Task: estimate the GGA-PBEsol result for the (101) facet of tetragonal OsRb2O4 (space group #121) (5.1 Å thick film).
Answer: computed direct band gap 1.470 eV

Task: estimate the GGA-PBEsol result for a film, in (100) orientation, of ordered Sc0.2In0.8N (thickness ≈ 7 Å, indexed as {310} in the underlying cubic cell, Al substituted for the outermost In).
Answer: computed direct band gap 0.807 eV

Task: estimate the HSE06 result for RbKAuAs (space group Ama2).
Answer: computed direct band gap 1.591 eV

Q: What does PBEsol+D3(BJ) give for a 2D slab of monoclinic Ga3InSe3S (space group #6) (layer count 2)?
A: The computed direct band gap is 1.442 eV.